[ωB97M-V//ωB97X-D3(BJ)] reactant complex of the gas-phase ligand exchange Nb((CH3)3CN)(N(CH3)2)3 + BCl3 → Nb((CH3)3CN)(N(CH3)2)2Cl + BCl2N(CH3)2, total electron spin 0 (remark: not checked against measurements): relative enthalpy at 298 K (vs. separated reactants) = -175.0 kJ/mol
[DFT (r2SCAN)] wurtzite AlN co-doped with Mg (8.33% of cation sites) and Zr (8.33% of cation sites), film orientation (0001), biaxial strain -3%, one Al40Mg4Zr4N48 SQS, switching path: uniform, via layered hexagonal (remark: not checked against measurements): energy barrier to polarisation reversal, ΔEb = 555.8 meV per formula unit, ΔE between final and initial polarization states, E_final − E_initial, with dopants kept on their original sites = 6.7 meV per formula unit, ferroelectric polarization Ps along c, half of the total reversal 2P_s = 140.0 μC/cm2
[DFT (r2SCAN)] diffusion of the pair of substitutional S and a vacancy on Al sites along the Σ3 (111)[1-10] symmetric tilt grain boundary in CsCl-type IrAl (remark: not checked against measurements): energy of the defect at the boundary minus that of the same defect in bulk IrAl = 0.04 eV
[PBEsol on r²SCAN+rVV10 geometries] a free-standing (001) film of 6 cation layers cut from monoclinic (P21/c) Hf0.5Zr0.5O2, Hf and Zr in alternate planes, 2×1 cell, bare, doped with 1 Ba for Hf and 1 O vacancy per 53 Å² cell, dopants in the outermost cation layer at the face with the lower vacuum level before doping (remark: not checked against measurements; includes a lasting rearrangement of the host): doping energy per Ba atom, rock-salt BaO source and m-HfO2 sink = -1.791 eV per Ba, ΔE_vac(doped) − ΔE_vac(undoped), both taken as the originally higher-E_vac face minus the originally lower one = 1.72 eV
[r²SCAN+rVV10] Si2N2O glass, reaction Si-N + CH3OH → Si-OCH3 + H-N of one molecule with one Si-N bond, scission of a representative 1.72 Å bond, with 4 N around the attacked silicon and 3 Si around the leaving nitrogen, whose other bonds lie 118° and 128° from it (remark: this method missed its lab check on reaction energies; a learned potential made the glass; other bonds change too; the attacked bond doesn't fully break): energy change on reaction, starting from the free gas and the gas-free glass (negative when favoured) = 1.94 eV
[r²SCAN ΔSCF on r²SCAN+rVV10 geometries] uncovered (111) face of In2O3 in its bixbyite form, Ti atom (in Cl3Ti; bonded to 3 Cl, and to 3 O of the surface) of reacted TiCl4 (split into Cl3Ti (on In and O) and Cl (on In)), areal coverage of 0.56 per square nanometer (remark: not checked against measurements; other products may be lower; less sure, as electrons probably drifted into a level that the hole pulls down; less sure for a transition metal in a compound): Ti 2p3/2 binding energy shift relative to Ti bonded to 4 Cl in gas-phase TiCl4 = -1.95 eV, screening term in ΔEB(Ti 2p3/2) relative to Ti bound to 4 Cl in TiCl4(g) = -1.56 eV
[LAK on r²SCAN geometries] amorphous InGaZnO_x (In/Ga/Zn molar ratio 1/4/1), Zn atom (with a share of the trapped electrons; neighbours O at 1.98 and 2.07 Å; nearest metal Ga at 2.47 Å; 1.25 Å from the defect) at an O vacancy (charge 0; the missing O was bonded to 2 Ga and 1 Zn; nearest metals Zn at 1.3 Å, Ga at 1.5 Å, Ga at 2.9 Å, Ga at 3.2 Å and Ga at 3.3 Å) (remark: such values missed their lab check; a learned potential made the glass; the sign means little, as η is near 1): electric quadrupole interaction constant C_Q(⁶⁷Zn) = -33.8 MHz, asymmetry parameter η of the electric field gradient tensor = 0.93
[PBEsol + Landauer transport] Ru replacing Co at the Σ = 9 (221)[1-10] symmetrical tilt grain boundary in C1 (fluorite) CoSi2, solute concentration per unit boundary area: 0.79 nm⁻² (remark: the same calculation in r2SCAN missed its lab check on pure metals' clean boundaries; may not be converged): ΔγGB (specific resistance change from the clean GB) = -0.1 fΩ m², RA = 1.80 fΩ m², average probability of electron reflection = 59.6 %, areal Landauer conductance = 0.3312 ×10¹⁵ S/m²
[DFT-PBEsol] perovskite-phase KTaO3 with Nb occupying 4 of the Ta sites in 8 formula units, stress-free SQS, single configuration, sp. gr. Cc, pseudocubic c ≥ b ≥ a (remark: the same calculation in r2SCAN+rVV10 missed its lab check; the cell is polar, so this may be a frozen ferroelectric's response; the soft mode is very sensitive to the pseudopotentials): soft-mode frequency ωs in the a direction = 92 1/cm, soft TO mode frequency for E ∥ b = 94 1/cm, soft-mode frequency ωs in the c direction = 94 1/cm, relative weight of the soft mode in the phonon part of the permittivity (E ∥ a) = 0.22, ratio of the soft-mode dielectric strength to the ionic permittivity along b = 0.16, relative contribution of the soft mode to the lattice dielectric constant along c = 0.16
[r²SCAN+rVV10] amorphous SiBCN with 8% H (modelled as Si28B24N54C8H10), reaction B-N + HBr → B-Br + H-N of one molecule with one B-N bond, at one 1.43 Å bond picked as typical, with the attacked B bonded to 2 N and 1 C, and the leaving N to 2 B and 1 Si at angles of 107° and 120° to the bond, with the molecule beside it, before it reacts (remark: the glass is a bond-switching model): d(B–N) between the attacked and leaving atoms = 1.43 angstrom, distance between the attacked B and the Br of the molecule = 5.44 angstrom, interatomic distance between the reacting molecule's Br and the migrating H = 1.52 angstrom, separation between the departing nitrogen and the hydrogen being transferred = 5.15 angstrom
[rev-vdW-DF2] elementary step HCOOH* → COOH* + H* on Rh(111) precovered with 1.3 cyclopentadienyl groups per nm², supercell area of 1.57 nm² (remark: this method missed its lab check on clean surfaces' barriers; the clean surface's cell may differ in width; the clean surface's value is doubtful): TS energy shift, covered minus clean surface, gas-referenced = -0.08 eV
[DD-PBE0 on r²SCAN geometries] additional cobalt atom in the amorphous GeO2 matrix, average of the lowest-energy sites of the cells (remark: not checked against measurements; a learned potential made the glass): (+2/0) thermodynamic transition level above the valence band edge = 4.68 eV